We ran DFT-HSE06 on lanthanum yttrium sulfide (P2<sub>1</sub>/m) and found that its calculated direct band gap is 1.70 eV and its calculated band gap in the presence of spin-orbit coupling is 1.69 eV.